First-principles data

Crystal  Space group  System  Functional  Remark  Result
Sb$_2$Te$_5$  -  neutral vacancy on the tellurium sublattice (3-fold site) in a sheet, 35 atoms/cell  PBEsol  -  electron affinity 4.3 eV
Rb$_2$NiF$_4$  I4/mmm  neutral vacancy on the rubidium sublattice, 28 atoms/cell  AM05  doubtful  net spin moment of the cell 0.052 μB; largest spin moment on one atom 1.605 μB